tetragonal CuBe2GaTe4 (I-4)
functional: HSE06
theoretical least direct gap: 1.87 eV

tetragonal In2SiTe(110) (I-42d)
functional: the study of adsorption in HSE06+D4 (starting from r2SCAN's structures)
adsorption energy of CO by HSE06+D4: -0.69 eV

hexagonal ScGaO3 (P63cm)
functional: r2SCAN+rVV10
electrons' distance to the next band at their edge: 1.13 eV
holes' least distance to the next band, among the states near their edge: 0.00 eV
hole mass in the lightest direction: 1.64 mₑ
hole mass in the heaviest direction: 4.21 mₑ
distance from the holes' edge to the other spin's: 0.00 eV
holes' distance to the next band at their edge: 0.09 eV

HfMoC2 (R-3m)
functional: r2SCAN
bulk modulus: 298 GPa

rhombohedral HoSbTe3 (R-3m)
functional: r2SCAN+rVV10
density: 6.62 g/cm³
energy above competing phases: 45 meV/atom

ZnSiAsP (I212121)
functional: the study of doping limits (r2SCAN, against HSE06's band edges)
n-type doping limit below the conduction-band bottom: 0.155 eV
p-type doping limit above the valence-band top: -0.20 eV

monoclinic Ag4CdGe2S7 (Cc)
functional: DD-RSH-CAM with spin-orbit coupling
theoretical band gap: 2.3 eV

cubic calcium fluoride (Fm-3m)
functional: r2SCAN
density: 3.22 g/cm³
energy above competing phases: -1359 meV/atom
cohesive energy: 5.53 eV/atom
experiment: density 3.18 g/cm³ (cubic, 293 K), cohesive energy 5.36 eV per atom (heats of formation)

rhombohedral ErBiO3(10-10) (R3c)
functional: r2SCAN
surface energy: 1.0 J/m²

LaZnTl (P63/mmc)
functional: r2SCAN
density: 8.63 g/cm³
energy above competing phases: 45 meV/atom
cohesive energy: 2.95 eV/atom
states at Fermi level: 0.31 per eV per atom

orthorhombic GdIr2B2(111) (Fddd)
functional: PET-MAD, on structures that it relaxed and DFT didn't
remark: on (111), O next to Gd, H to Ir
energy of H2O's fragments side by side by a learned potential, which relaxed the structures: -2.27 eV

monoclinic Ba2Rh2Pb(11-1) (C2/c)
functional: r2SCAN
work function: 2.5 eV

PbZr4S8 (R-3m), neutral S vacancy, S-rich
functional: r2SCAN
defect formation energy: 3.5 eV

ilmenite-type zinc metagermanate (R-3)
functional: HSE06
theoretical band gap: 4.5 eV

orthorhombic CaY2O4 (Pnma)
functional: the RPA on two polymorphs (on r2SCAN's orbitals)
energy above the other structure by the RPA: -4 meV per atom

tetragonal Sr2Zn3As2O2 (I4/mmm)
functional: r2SCAN
density: 5.81 g/cm³
energy above competing phases: -4 meV/atom
cohesive energy: 3.64 eV/atom

monoclinic La3Pd4Al7(001) (C2/m)
functional: r2SCAN+rVV10
surface energy: 1.4 J/m²

orthorhombic HfVAs (Pnma)
functional: r2SCAN
remark: the magnetic order is undecided
largest atomic moment: 0.55 μB
magnetisation: 0.00 T
size of the spin polarisation at Fermi level: 0.00 %
lead of parallel spins over the best other order: -2 meV per magnetic atom

orthorhombic Ca3Sn2O7 (Cmc21), Sb at the Sn position (SbSn)
functional: the study of a defect (r2SCAN, against HSE06's band edges, with one trapped carrier's self-interaction removed)
defect's formation energy in mid-gap, under the growth that favours it: -1.02 eV

orthorhombic germanium monotelluride(061) (Cmcm)
functional: r2SCAN+D4
work function: 4.8 eV
experiment: GeTe (R3m): work function 4.8 eV (2e+20 carriers per cm³, p-type, from Al-Al2O3-GeTe junction, tunnelling)

NASICON-type NaTi2(AsO4)3
functional: r2SCAN
net moment: 0.0 μB per atom

Dy3U2Ru4 (C2/m), (310) surface
functional: r2SCAN
surface energy: 1.2 J/m²

tetragonal In2TeS2 (I41md)
functional: r2SCAN
energy of formation: -0.6 eV per atom

cubic Fe3Co4Al (Im-3m)
functional: r2SCAN
density: 7.81 g/cm³
energy above competing phases: 14 meV/atom
cohesive energy: 4.86 eV/atom
states at Fermi level: 0.20 per eV per atom